Computed values

At the r2SCAN meta-GGA level, Pd5HgAs [P4/mmm] shows a mean atoms-in-molecules (AIM) charge on Pd of -0.07 e, a mean atoms-in-molecules (AIM) charge on Hg of 0.12 e and a mean atoms-in-molecules (AIM) charge on As of 0.23 e.